Computed values

* half-Heusler UNiSn: hybrid DFT (HSE06) N(E) within ~0.4 eV of E<sub>F</sub> 1.073 states/eV per atom, spin polarisation in the vicinity of the Fermi level 79.45 %, largest single-site spin moment (m<sub>max</sub>) 1.979 μ_B
* tetragonal intermetallic PtAg<sub>8</sub> (space group I4/mmm): DFT (PBEsol) N(E) within ~0.4 eV of E<sub>F</sub> 0.262 states/eV per atom